[PET-OMAD-S (machine-learned potential)] Be3Hg3SeTe5 (space group No. 156), under uniaxial strain of +2% in the [0001] direction: volume per atom = 27.2 Å³/atom
[r²SCAN+D3(BJ)] Ti3S4Te2 (space group P-3m1), -1.5% biaxial strain in the (0001) plane: volume per atom = 21.2 Å³/atom
[PBEsol] CoPt2 (space group No. 139), (001)-plane biaxial strain: +1%: magnetic moment per atom = 0.87 μB per atom
[SevenNet-l3i5 (machine-learned potential)] BaHSeBr (space group No. 186) (remark: without LO-TO splitting): highest-frequency Γ mode without LO–TO splitting = 2194 cm⁻¹